Calculated properties

crystal, symmetry, theory, bulk modulus [GPa]
orthorhombic La3NbO7, No. 63, DFT (r2SCAN), 129
triclinic PtZn7Ge8As12P4, No. 1, DFT (r2SCAN), 74
orthorhombic La2Zn5In, No. 63, DFT (r2SCAN), 67
hexagonal AlHf3N2, No. 194, DFT-PBEsol, 192
tetragonal In7GaTe4Se16, No. 82, r²SCAN+rVV10, 26
orthorhombic SrMg5In2, No. 71, r²SCAN+rVV10, 38
orthorhombic Ni2TiO4, No. 65, DFT (r2SCAN), 145
monoclinic YZr4N4, No. 12, r²SCAN+rVV10, 203